We ran HSE on Au3CuAg2 (space group C2/m) (+3% uniaxial strain along [010]) and found that its lowest Γ-point phonon frequency excluding acoustic modes (imaginary reported as negative) is 63.44 cm^-1. When TlSe-type In0.5Ga0.5Te (space group I4/mcm) (+2% biaxial strain in the (110) plane) is calculated with r²SCAN, the calculated band gap is 0.18 eV. When MgZn2Al3 (space group P2/m) is calculated with HSE, the mean density of states in a window of roughly ±0.4 eV centred on E_F is 0.298 states/eV per atom. When Y2ZrC3 (space group C2/m) is calculated with PET-OMat-S (machine-learned potential), the mean atomic volume is 15.2 Å³ per atom. We ran PET-OMat-S+D3(BJ) (machine-learned potential) on GaNbO4 (space group I-4m2) and found that its stiffness matrix element C44 is 26.67 GPa, its ν_VRH is 0.387, its polycrystalline longitudinal sound velocity is 6.711 km s⁻¹, its S-wave velocity of the polycrystalline material is 2.877 km s⁻¹ and its Debye temperature (elastic) is 416.4 K. When ordered Ge0.5Sn0.5S0.75Te0.25 (space group Amm2) is calculated with rVV10, the m_e* is 0.34 mₑ. When Ti4Pt (space group R-3m) is calculated with PET-MAD-S 1.6 (machine-learned potential), the E_form is -0.48 eV/atom. When Y4RuNi3 (space group P4/mmm) is calculated with r2SCAN+rVV10, the mean atomic volume is 19.0 Å³ per atom. We ran r2SCAN+D3(BJ)-ATM+SOC on Ta8Hg (space group I4/mmm) and found that its calculated band gap is 0.00 eV. We ran r²SCAN on YCd2BiO6 (space group R3) and found that its E_form is -1.83 eV/atom. We ran r²SCAN on LiVPtZn (space group F-43m) (on the lattice of LiNbPtZn) and found that its avg. NN distance r_NN is 2.663 Å and its ⟨d⟩ from the V site to its 8 NNs is 2.663 Å. When Al6PAs2Sb3 (space group P3m1) is calculated with HSE, the m_e* is 0.17 mₑ.